Simulation summary

formula & space group & system & method & remark & result \\
\hline
Cu₂RuTa & I4/mmm, #139 & - & HLE17 & - & density of states within about 0.2 eV of the Fermi level 0.406 states/eV per atom; mean Fermi velocity 4.927 10⁵ m/s \\
Pb₃S₄Sr & Pm3̄m, #221 & - & MVS & - & hole mass (harmonic mean over directions) 0.126 m_e \\
BiO₆PbPt & P312, #149 & +2.4% biaxial strain in the (0001) plane & DFT-r2SCAN & - & volume 14 Å³/atom \\
AuInS₂ & R3̄m, #166 & +2% uniaxial strain along [0001] & DFT-r2SCAN & - & mean transverse strain -0.873 % \\
AsBGaN & P6̄m2, #187 & -0.5% biaxial strain in the (0001) plane & PET-OMAD-S+D3(BJ) (machine-learned potential) & - & energy relative to the unstrained cell 1.257 meV/atom; mean in-plane stress, positive in tension -2.709 GPa \\
Nb5Al3 & Cmmm & - & DFT-r2SCAN & - & calculated band gap 0.0 eV \\
CGeSi & P3̄m1, #164 & - & DFT-PBEsol & - & lattice constant a 3.380 Å; lattice constant c 8.815 Å; density 4.292 g/cm³; mean distance to the nearest neighbour 1.952 Å \\
Hf₃S₂SeTe₃ & R3, #146 & - & DFT (LDA) & doubtful: it includes the strain energy of another functional's geometry & formation energy -1.2 eV/atom \\
Mo₂N & R3̄m, #166 & at 4 GPa & DFT-PBEsol & - & lowest optical phonon at the zone centre (negative if imaginary) 144.1 cm⁻¹ \\
As₃B₂Ga₂Sb & Cm, #8 & - & DFT-HSE06 & - & formation energy 0.0 eV/atom \\
Ru₆Si₄Zr & P6̄m2, #187 & - & DFT-r2SCAN & - & density of states within about 0.4 eV of the Fermi level 0.789 states/eV per atom \\
AgAsSe₄Zn & I4̄, #82 & - & DD-RSH-CAM & - & calculated smallest direct gap 1.853 eV \\
I₆MgRbSb & P312, #149 & at 8 GPa & PET-OMAD-S (machine-learned potential) & - & lowest optical phonon at the zone centre (negative if imaginary) -49.70 cm⁻¹ \\
PbSbY₂Zr₂ & Imma, #74 & - & PET-MAD-S 1.6 (machine-learned potential) & - & transverse speed of sound in a polycrystal 2.205 km/s; elastic Debye temperature 245.5 K \\
Sn2PbSi5 & P-42m & -2.25% uniaxial strain along [001], other dimensions held & GFN1-xTB (tight binding) & - & energy relative to the unstrained cell 3.900 meV/atom; uniaxial stress, positive in tension -2.067 GPa \\
AuBa₂Si & R3m, #160 & - & DFT (LDA) & - & volume 35 Å³/atom \\